Computed values

compound & symmetry & case & method & magnetic moment [μB/atom] \\
\hline
TiCoCuAl & Pmmm, no. 47 & fixed TiCoPtAl cell & DFT (PBE) & 0.00 \\
FeBiAsS & P4/nmm, no. 129 & - & DFT-LDA & 0.43 \\
Li3Mn3SbO8 & C2/m & +3.6% biaxial strain in the (001) plane & LAK & 0.20 \\
manganese monosulfide & Cmc2$_1$, no. 36 & -0.75% uniaxial strain parallel to [100] & DFT (PBEsol) & 0.00 \\
FeCo$_2$Ni$_3$ & C2/m, no. 12 & at p = 5 GPa & DFT-LDA & 1.26 \\
Fe$_6$Co$_5$Ni & Pmmm, no. 47 & +1.6% [010] uniaxial strain, lateral dimensions fixed & DFT (PBE) & 2.19 \\
Ba$_2$FeWO$_6$ & Fm-3m, no. 225 & (001)-plane biaxial strain: +2%, cell clamped out of plane & DFT (PBEsol) & 0.40 \\
Nb$_3$Mo$_3$CoAg & R3, no. 146 & (0001) plane strained biaxially by +0.75% & DFT (PBE) & 0.17 \\
CdMnTe2 & P3m1 & at 1.5 GPa & PBEsol0 & 1.25 \\
EuPd2Ge2 & P4/nmm & at 4 GPa & DFT (PBE) & 1.37 \\
CrVS$_4$ & P-6m2, no. 187 & (0001) plane strained biaxially by -0.75% & rev-vdW-DF2 & 0.07 \\
Mn2FeMoO6 & #1 & - & r2SCAN meta-GGA & 0.40 \\
MnFe$_2$Ni$_9$ & Cmmm, no. 65 & at p = 3 GPa & DFT (PBEsol) & 1.20 \\
La2RuAlO6 & I4/m & +1.5% biaxial strain in the (001) plane & MS2 & 0.10 \\
Pb$_2$SbVO$_6$ & Pmm2, no. 25 & +0.5% uniaxial strain parallel to [010] & DFT (PBEsol) & 0.12 \\
Lu$_2$YFe & Pnma, no. 62 & - & DFT (PBE) & 0.00 \\